| compound | space group | case | theory | remark | result |
|---|---|---|---|---|---|
| the gas-phase reaction GeH3(vinyl) → GeH4 + C2H2 | - | - | transition-state theory on r2SCAN-D4//PBE0-D3(BJ) | not checked against measurements | log10[k∞(200 °C)/s⁻¹] -26.4; log10[k∞(300 °C)/s⁻¹] -19.3; log10[k∞(400 °C)/s⁻¹] -14.4 |
| TiSi2(011) surface | Fddd | C54 structure, axes b < a < c, 16.7 Å slab, relaxed in the 1×1 cell, cut between atomic planes 2.08 Å apart, with Ti and Si outermost on both sides, for the Si atom 2.06 Å below the outermost atom | r2SCAN | r2SCAN probably overstates the clean faces' magnetism | out-of-plane displacement Δz from the bulk site (positive outward) -0.04 Å; magnitude of the lateral shift from the unrelaxed bulk position 0.03 Å; q_Bader -0.60 e; nearest-neighbor Si-Si distance 2.505 Å |